DD-PBE0 on HSE06 geometries run on periclase (magnesium oxide), boron replacing magnesium complexed with interstitial hydrogen (B_Mg–H_i), charge +1, spin 1/2, about Cs symmetry, nucleus: Mg with 6 O at 2.07 to 2.12 Å, 4.69 Å from the atom with the most spin (remark: this charge is never the stable one) finished: quadrupole coupling eQVzz/h of ²⁵Mg = 2.89 MHz, net spin on the atom (in its Voronoi cell) = 0.013 electrons